Relaxed structures from a DFT study of S on As's site at the As core of the Frank partial of vacancy type in GaAs (F-43m)

They can include metastable forms and reference structures, such as a clean host or a free molecule. Learned potentials proposed many of the starting structures, and made any amorphous part.

The defect in the dipole's cell (As307Ga308S, net moment 1 μB), relaxed in r2SCAN:
616
Lattice="21.3215 -21.2769 -1.8854 20.0624 21.2769 1.9412 0 0 16.0337" pbc="T T T"
Ga 26.298 -11.043 0.034
As 26.297 -8.584 0.036
Ga 28.543 -7.612 0.012
As 33.073 -7.449 0.037
Ga 7.862 -6.647 0.041
As 28.514 -5.204 0.024
Ga 24.011 -4.544 0.042
As 7.909 -4.179 0.029
Ga 30.557 -3.878 0.038
Ga 10.274 -3.635 -0.041
Ga 3.354 -2.959 0.028
As 24.101 -2.11 0.039
Ga 29.542 -1.696 0.034
Ga 26.364 -1.224 0.022
As 3.5 -0.474 0.039
As 37.712 -0.352 0.049
As 19.111 -18.341 0.09
Ga 21.501 -17.579 0.092
As 21.589 -15.117 0.073
Ga 23.949 -14.34 0.063
Ga 16.948 -14.102 0.077
As 23.976 -11.876 0.052
As 17.004 -11.637 0.069
Ga 19.35 -10.95 0.065
Ga 12.429 -10.409 0.076
As 19.382 -8.5 0.061
As 12.446 -7.955 0.086
Ga 21.705 -7.756 0.054
Ga 14.815 -7.399 0.055
Ga 35.275 -6.257 0.055
As 21.71 -5.31 0.052
As 14.849 -4.968 0.054
Ga 17.193 -4.334 0.062
As 35.282 -3.73 0.052
Ga 37.64 -2.848 0.056
As 17.246 -1.914 0.081
Ga 19.559 -1.175 0.064
Ga 12.686 -0.635 0.087
As 12.57 1.706 0.854
Ga 9.546 7.523 1.819
As 7.396 6.172 1.946
As 9.558 10 1.879
Ga 11.688 11.337 1.921
Ga 27.478 -14.298 2.037
As 27.488 -11.793 2.042
Ga 29.703 -10.626 2.011
As 29.768 -8.16 2.032
Ga 25.157 -7.768 2.043
Ga 31.895 -6.778 2.044
As 25.154 -5.316 2.043
Ga 27.413 -4.384 2.029
As 31.89 -4.267 2.043
As 4.501 -3.841 2.031
Ga 6.889 -3.178 2.036
Ga 34.057 -2.93 2.05
As 27.726 -1.953 2.031
Ga 22.995 -1.249 2.047
As 7.166 -0.671 2.026
As 34.067 -0.302 2.041
Ga 4.816 0.315 2.017
Ga 31.874 0.995 2.03
As 22.985 1.178 2.043
Ga 25.293 1.953 2.032
As 4.998 2.815 2.002
As 32.157 3.478 2.021
Ga 7.419 3.602 2.002
Ga 34.542 4.032 2.023
As 25.296 4.36 2.022
As 18.509 4.528 2.029
Ga 27.642 4.926 2.019
Ga 20.805 5.304 2.017
As 34.653 6.518 2.012
As 27.722 7.359 2.005
As 14.071 7.667 1.95
As 20.837 7.742 1.994
Ga 30.101 7.861 2.007
Ga 23.153 8.478 1.997
Ga 16.316 8.587 1.974
As 30.123 10.317 1.998
As 23.183 10.921 1.983
As 16.304 11.03 1.958
Ga 25.523 11.6 1.988
Ga 18.608 11.867 1.968
As 25.559 14.047 1.977
As 18.636 14.323 1.957
Ga 20.975 15.104 1.967
As 21.045 17.564 1.958
As 22.692 -18.406 2.099
Ga 17.943 -17.49 2.094
As 25.131 -15.148 2.068
As 18.067 -15.011 2.081
Ga 20.429 -14.278 2.078
As 20.484 -11.815 2.068
As 13.548 -11.338 2.07
Ga 22.822 -11.047 2.059
Ga 15.901 -10.719 2.073
As 22.846 -8.588 2.055
As 15.925 -8.269 2.072
As 8.957 -7.572 2.053
Ga 18.272 -7.625 2.066
Ga 11.307 -6.971 2.06
As 18.296 -5.188 2.067
As 11.323 -4.488 2.062
Ga 20.61 -4.455 2.058
Ga 13.733 -4.132 2.06
As 20.688 -2.018 2.058
As 13.71 -1.737 2.061
Ga 16.083 -1.082 2.069
Ga 38.954 0.457 2.051
As 16.244 1.313 2.071
Ga 18.512 2.098 2.05
Ga 13.933 5.273 2.147
As 11.524 4.792 2.545
As 12.72 1.523 3.34
As 10.841 6.931 3.783
Ga 12.87 8.313 3.935
As 12.894 10.742 3.94
As 15.151 14.263 3.949
As 17.505 17.604 3.95
As 19.973 20.879 3.947
Ga 26.287 -11.044 4.048
As 26.291 -8.582 4.05
As 12.449 -7.94 4.042
Ga 28.523 -7.582 4.032
As 28.501 -5.183 4.04
Ga 30.555 -3.874 4.045
Ga 3.354 -2.959 4.027
Ga 29.541 -1.694 4.016
Ga 19.557 -1.166 4.05
Ga 26.368 -1.23 4.046
As 3.504 -0.475 3.998
Ga 1.166 0.399 3.994
As 30.534 0.502 4.039
Ga 35.361 0.519 4.037
As 26.395 1.151 4.045
Ga 21.852 2.02 4.044
Ga 15.033 2.123 3.999
As 8.561 2.615 4.049
As 35.621 3.05 4.032
Ga 3.767 3.652 3.987
As 28.733 4.118 4.043
As 21.901 4.454 4.029
Ga 31.122 4.479 4.037
Ga 24.211 5.192 4.039
Ga 17.422 5.353 4.042
As 31.21 6.936 4.017
Ga 33.575 7.479 4.019
As 24.267 7.622 4.001
As 17.434 7.785 3.99
Ga 26.608 8.274 3.987
Ga 19.73 8.588 4
As 26.639 10.707 3.986
As 19.746 11.036 3.978
Ga 29.014 11.245 3.999
Ga 15.13 11.788 3.959
Ga 22.072 11.796 3.985
As 22.118 14.252 3.973
Ga 24.47 14.964 3.983
Ga 17.468 15.136 3.959
Ga 19.873 18.402 3.957
As 19.115 -18.342 4.102
Ga 21.505 -17.582 4.106
As 21.588 -15.119 4.085
Ga 23.946 -14.344 4.076
Ga 16.947 -14.108 4.082
As 23.97 -11.878 4.065
As 17.004 -11.643 4.074
Ga 19.351 -10.952 4.072
Ga 12.437 -10.395 4.058
As 19.384 -8.501 4.068
Ga 21.708 -7.757 4.06
Ga 14.814 -7.375 4.082
As 33.073 -7.445 4.055
Ga 7.859 -6.642 4.058
Ga 35.275 -6.252 4.063
As 21.714 -5.311 4.06
As 14.839 -4.938 4.089
Ga 24.016 -4.547 4.05
Ga 17.189 -4.326 4.07
As 7.902 -4.17 4.062
As 35.281 -3.727 4.054
Ga 37.639 -2.845 4.064
As 24.103 -2.112 4.053
As 17.244 -1.906 4.058
Ga 12.697 -0.78 4.093
As 37.712 -0.349 4.054
Ga 8.245 0.114 4.142
As 19.55 1.266 4.081
As 15.161 4.513 4.075
Ga 10.269 -3.644 4.167
Ga 11.026 3.134 4.242
As 10.35 -1.222 4.801
Ga 28.61 1.828 4.799
Ga 9.536 7.411 5.827
As 7.352 6.164 5.92
As 13.996 7.535 5.945
As 9.582 9.939 5.873
Ga 11.68 11.339 5.939
As 27.49 -11.799 6.049
Ga 29.703 -10.629 5.985
As 29.77 -8.158 6.026
Ga 31.889 -6.761 6.05
As 4.47 -3.85 6.04
As 27.746 -1.949 6.048
Ga 4.668 0.341 6.027
Ga 31.933 0.875 6.04
As 22.937 1.169 6.046
Ga 25.217 1.914 6.037
As 4.957 2.824 6
As 32.153 3.414 6.03
Ga 7.376 3.616 6.016
Ga 34.528 4.022 6.034
As 25.334 4.343 6.026
Ga 27.665 5.061 6.023
Ga 20.804 5.294 6.039
As 34.651 6.51 6.026
As 27.708 7.458 6.012
As 20.855 7.736 5.999
Ga 30.105 7.882 6.015
Ga 16.249 8.522 5.987
Ga 23.167 8.482 6.004
As 30.132 10.334 6.006
As 23.188 10.923 5.99
As 16.283 10.985 5.966
Ga 25.532 11.584 5.997
Ga 18.591 11.847 5.978
As 25.562 14.037 5.99
As 18.628 14.309 5.966
Ga 20.969 15.097 5.973
As 21.043 17.56 5.962
As 22.7 -18.405 6.117
Ga 17.94 -17.488 6.101
As 25.136 -15.147 6.085
As 18.064 -15.009 6.09
Ga 20.426 -14.277 6.087
Ga 27.491 -14.308 6.058
As 20.483 -11.813 6.078
As 13.538 -11.318 6.076
Ga 22.819 -11.044 6.07
Ga 15.9 -10.733 6.078
As 22.845 -8.585 6.066
As 15.927 -8.288 6.073
Ga 25.156 -7.764 6.056
As 8.974 -7.577 6.06
Ga 18.27 -7.629 6.072
Ga 11.358 -7.094 6.072
As 25.155 -5.313 6.056
As 18.292 -5.193 6.071
As 11.409 -4.665 6.075
Ga 20.605 -4.46 6.063
Ga 27.413 -4.379 6.05
As 31.887 -4.25 6.054
Ga 13.741 -4.002 6.087
Ga 6.836 -3.168 6.06
Ga 34.071 -2.94 6.058
As 20.658 -2.024 6.063
As 13.848 -1.552 6.113
Ga 22.971 -1.259 6.053
Ga 16.2 -1.03 6.075
As 6.925 -0.637 6.078
As 34.128 -0.329 6.05
Ga 38.963 0.455 6.06
As 16.042 1.373 6.113
Ga 18.378 2.114 6.069
As 18.504 4.539 6.063
Ga 13.894 5.086 6.066
As 12.113 3.43 6.385
As 10.381 -1.188 7.33
Ga 28.61 1.83 7.273
As 10.692 6.89 7.86
Ga 12.829 8.212 7.939
As 12.875 10.674 7.941
Ga 28.536 -7.603 8.044
As 7.915 -4.171 8.045
Ga 10.278 -3.619 7.976
Ga 3.356 -2.954 8.046
Ga 26.364 -1.223 8.039
Ga 8.334 0.21 7.956
Ga 1.164 0.399 8.035
As 30.532 0.505 8.038
As 26.394 1.157 8.033
As 19.56 1.26 8.043
As 8.589 2.829 8.04
As 35.62 3.047 8.039
Ga 3.78 3.654 8.009
As 28.731 4.125 8.011
As 21.916 4.451 8.039
Ga 31.122 4.48 8.018
Ga 24.221 5.192 8.015
As 31.21 6.938 8.017
Ga 33.571 7.493 8.023
As 24.268 7.622 8.013
As 17.451 7.786 7.985
Ga 26.608 8.272 8.033
Ga 19.744 8.587 7.994
As 26.638 10.705 8.012
As 19.75 11.034 7.983
Ga 29.011 11.244 8.01
Ga 15.11 11.764 7.96
Ga 22.074 11.794 7.991
As 15.143 14.25 7.955
As 22.112 14.248 7.981
Ga 24.461 14.958 7.987
Ga 17.463 15.131 7.966
As 17.506 17.603 7.957
Ga 19.879 18.405 7.965
As 19.997 20.882 7.956
As 19.109 -18.342 8.108
Ga 21.497 -17.579 8.111
As 21.586 -15.116 8.093
Ga 23.944 -14.338 8.086
Ga 16.949 -14.103 8.094
As 23.972 -11.874 8.073
As 17.005 -11.638 8.086
Ga 26.291 -11.041 8.057
Ga 19.351 -10.95 8.082
Ga 12.431 -10.407 8.092
As 26.294 -8.582 8.058
As 19.382 -8.499 8.077
As 12.447 -7.952 8.101
Ga 21.705 -7.755 8.07
Ga 14.814 -7.39 8.068
As 33.07 -7.444 8.055
Ga 7.866 -6.642 8.058
Ga 35.274 -6.256 8.072
As 21.71 -5.309 8.068
As 28.509 -5.196 8.052
As 14.845 -4.956 8.063
Ga 24.012 -4.544 8.059
Ga 17.191 -4.328 8.076
Ga 30.554 -3.874 8.062
As 35.281 -3.73 8.069
Ga 37.639 -2.848 8.073
As 24.101 -2.109 8.055
As 17.241 -1.908 8.094
Ga 29.541 -1.693 8.055
Ga 19.556 -1.171 8.079
Ga 12.699 -0.591 8.092
As 3.501 -0.469 8.058
As 37.711 -0.352 8.065
Ga 35.361 0.517 8.062
Ga 21.859 2.017 8.051
Ga 10.706 4.387 8.123
As 15.116 4.525 8.105
Ga 17.389 5.357 8.074
Ga 14.953 2.123 8.22
As 12.595 1.744 8.869
Ga 9.477 7.578 9.83
As 14.096 7.669 9.942
As 9.533 10.037 9.906
Ga 11.683 11.344 9.934
As 4.507 -3.835 10.047
Ga 6.896 -3.167 10.049
As 7.18 -0.651 10.037
Ga 4.818 0.319 10.037
Ga 31.874 0.996 10.047
Ga 25.291 1.954 10.048
As 4.988 2.82 10.032
As 32.157 3.478 10.037
Ga 7.398 3.62 10.038
Ga 34.542 4.032 10.04
As 25.295 4.361 10.04
Ga 27.642 4.926 10.037
Ga 20.821 5.305 10.043
As 7.365 6.19 9.967
As 34.653 6.518 10.029
As 27.722 7.359 10.022
As 20.845 7.744 10.011
Ga 30.102 7.861 10.024
Ga 23.159 8.481 10.015
Ga 16.341 8.594 9.981
As 30.125 10.318 10.014
As 23.187 10.924 10
As 16.309 11.033 9.97
Ga 25.527 11.604 10.005
Ga 18.614 11.87 9.983
As 25.563 14.051 9.994
As 18.638 14.326 9.973
Ga 20.978 15.106 9.983
As 21.047 17.566 9.975
As 22.687 -18.407 10.118
Ga 17.94 -17.49 10.111
As 25.129 -15.148 10.092
As 18.065 -15.012 10.099
Ga 20.427 -14.278 10.098
Ga 27.474 -14.293 10.071
As 20.482 -11.814 10.087
As 27.482 -11.791 10.068
As 13.548 -11.338 10.085
Ga 22.819 -11.045 10.079
Ga 15.901 -10.718 10.088
Ga 29.698 -10.631 10.055
As 22.844 -8.587 10.073
As 15.924 -8.266 10.084
As 29.767 -8.163 10.061
Ga 25.154 -7.767 10.064
As 8.959 -7.573 10.068
Ga 18.271 -7.623 10.081
Ga 11.309 -6.971 10.075
Ga 31.895 -6.781 10.066
As 25.152 -5.315 10.062
As 18.294 -5.185 10.082
As 11.325 -4.487 10.076
Ga 20.609 -4.454 10.074
Ga 27.408 -4.378 10.053
As 31.891 -4.269 10.063
Ga 13.733 -4.121 10.072
Ga 34.057 -2.931 10.067
As 20.685 -2.016 10.073
As 27.724 -1.948 10.053
As 13.703 -1.725 10.072
Ga 22.993 -1.248 10.063
Ga 16.081 -1.081 10.089
As 34.067 -0.302 10.058
Ga 38.952 0.456 10.068
As 22.982 1.18 10.058
As 16.257 1.312 10.093
Ga 18.523 2.095 10.072
As 18.53 4.525 10.059
Ga 13.996 5.278 10.119
As 11.576 4.778 10.519
As 12.773 1.46 11.397
As 10.848 6.881 11.705
Ga 12.889 8.289 11.917
As 12.888 10.722 11.945
Ga 3.353 -2.961 12.043
Ga 29.54 -1.694 12.033
As 3.501 -0.477 12.013
Ga 1.163 0.397 12.011
Ga 15.055 2.1 12.037
As 35.619 3.049 12.049
Ga 3.758 3.652 12.014
As 31.211 6.936 12.034
Ga 33.575 7.479 12.035
As 24.268 7.622 12.02
As 17.436 7.784 12.006
Ga 26.609 8.274 12.005
Ga 19.735 8.587 12.016
As 26.64 10.707 12.003
As 19.748 11.036 11.994
Ga 29.015 11.244 12.015
Ga 15.129 11.777 11.971
Ga 22.074 11.797 12.001
As 15.148 14.254 11.963
As 22.12 14.254 11.99
Ga 24.474 14.968 11.999
Ga 17.466 15.132 11.975
As 17.503 17.601 11.966
Ga 19.872 18.4 11.974
As 19.97 20.877 11.964
As 19.112 -18.342 12.119
Ga 21.501 -17.583 12.124
As 21.588 -15.119 12.104
Ga 23.947 -14.343 12.099
Ga 16.946 -14.107 12.099
As 23.968 -11.878 12.085
As 17.003 -11.642 12.09
Ga 19.349 -10.951 12.09
Ga 26.284 -11.043 12.073
Ga 12.437 -10.396 12.074
As 26.288 -8.582 12.069
As 19.382 -8.501 12.084
As 12.449 -7.943 12.057
Ga 21.705 -7.756 12.078
Ga 28.52 -7.583 12.055
As 33.077 -7.465 12.066
Ga 14.814 -7.376 12.095
Ga 7.857 -6.649 12.072
Ga 35.276 -6.261 12.079
As 21.711 -5.31 12.076
As 28.501 -5.183 12.06
As 14.839 -4.939 12.1
Ga 24.012 -4.545 12.068
Ga 17.189 -4.328 12.088
As 7.899 -4.178 12.072
Ga 30.554 -3.875 12.064
As 35.282 -3.733 12.069
Ga 37.639 -2.848 12.081
As 24.1 -2.111 12.07
As 17.243 -1.908 12.076
Ga 19.557 -1.168 12.069
Ga 26.364 -1.227 12.065
Ga 12.699 -0.825 12.142
As 37.71 -0.351 12.071
As 30.534 0.502 12.056
Ga 35.36 0.518 12.054
As 26.394 1.153 12.063
As 19.555 1.264 12.104
Ga 21.856 2.019 12.065
As 8.594 2.614 12.078
As 28.734 4.118 12.06
As 15.16 4.494 12.079
As 21.906 4.453 12.055
Ga 31.122 4.479 12.054
Ga 24.215 5.192 12.06
Ga 17.427 5.352 12.062
Ga 10.267 -3.664 12.183
Ga 8.261 0.104 12.161
Ga 11.082 3.066 12.161
As 10.348 -1.247 12.825
Ga 28.611 1.827 12.816
As 7.371 6.143 13.937
Ga 9.604 7.303 13.881
As 9.614 9.86 13.87
Ga 29.732 -10.674 13.993
As 29.781 -8.192 14.03
Ga 4.666 0.333 14.041
As 4.966 2.815 14.011
As 32.153 3.413 14.047
Ga 7.388 3.601 14.043
As 25.337 4.343 14.046
Ga 27.668 5.061 14.042
As 34.65 6.51 14.042
As 27.709 7.457 14.029
As 13.986 7.566 13.961
As 20.85 7.735 14.019
Ga 30.105 7.881 14.032
Ga 16.254 8.529 13.999
Ga 23.163 8.479 14.022
As 30.132 10.333 14.023
As 23.185 10.92 14.008
As 16.282 10.989 13.982
Ga 11.688 11.312 13.955
Ga 25.529 11.58 14.013
Ga 18.591 11.846 13.994
As 25.559 14.033 14.006
As 18.627 14.309 13.982
Ga 20.969 15.096 13.99
As 21.043 17.559 13.979
As 22.703 -18.406 14.13
Ga 17.939 -17.489 14.119
As 25.151 -15.151 14.099
As 18.063 -15.009 14.106
Ga 20.424 -14.277 14.104
Ga 27.514 -14.318 14.083
As 20.481 -11.813 14.095
As 27.501 -11.809 14.062
As 13.537 -11.318 14.093
Ga 22.817 -11.043 14.088
Ga 15.899 -10.733 14.094
As 22.843 -8.585 14.082
As 15.925 -8.289 14.089
Ga 25.153 -7.763 14.073
As 8.971 -7.581 14.076
Ga 18.269 -7.631 14.09
Ga 11.357 -7.104 14.089
Ga 31.893 -6.779 14.062
As 25.153 -5.311 14.072
As 18.291 -5.195 14.089
As 11.41 -4.678 14.093
Ga 20.604 -4.461 14.081
Ga 27.41 -4.376 14.066
As 31.891 -4.264 14.066
Ga 13.745 -4.027 14.11
As 4.465 -3.858 14.056
Ga 6.832 -3.185 14.07
Ga 34.071 -2.947 14.074
As 20.659 -2.026 14.081
As 27.744 -1.947 14.063
Ga 22.971 -1.26 14.071
Ga 16.2 -1.042 14.098
As 6.917 -0.659 14.078
As 34.127 -0.333 14.066
Ga 38.961 0.454 14.076
Ga 31.934 0.874 14.056
As 22.94 1.167 14.066
As 16.05 1.363 14.148
Ga 25.219 1.914 14.056
Ga 18.384 2.109 14.094
Ga 34.527 4.022 14.051
As 18.492 4.536 14.087
Ga 13.953 5.131 14.067
Ga 20.798 5.294 14.06
As 13.854 -1.584 14.15
S 12.03 3.761 14.163
As 10.367 -1.209 15.35
Ga 28.611 1.829 15.289
As 10.781 6.752 15.902
Ga 8.301 0.17 15.969
Ga 1.165 0.399 16.05
As 8.604 2.748 16.031
Ga 3.785 3.649 16.023
As 28.733 4.124 16.029
Ga 31.123 4.48 16.035
Ga 24.219 5.191 16.032
As 31.21 6.938 16.035
Ga 33.571 7.493 16.04
As 24.265 7.62 16.031
As 17.428 7.781 16.007
Ga 12.811 8.204 15.975
Ga 19.728 8.579 16.012
As 12.88 10.668 15.962
As 26.636 10.702 16.029
As 19.742 11.028 16
Ga 29.008 11.242 16.026
Ga 15.11 11.762 15.981
Ga 22.067 11.788 16.008
As 15.144 14.248 15.973
As 22.107 14.242 15.998
Ga 24.456 14.951 16.003
Ga 17.463 15.13 15.983
As 17.506 17.602 15.974
Ga 19.879 18.403 15.982
As 19.996 20.881 15.972
As 30.533 0.502 16.055
Ga 35.361 0.516 16.079
As 26.396 1.156 16.051
As 19.563 1.257 16.065
Ga 21.861 2.016 16.07
As 35.619 3.046 16.056
As 21.914 4.45 16.056
As 15.047 4.514 16.141
Ga 17.343 5.35 16.082
Ga 26.606 8.27 16.05
Ga 14.929 2.108 16.237
Ga 10.822 4.121 16.227
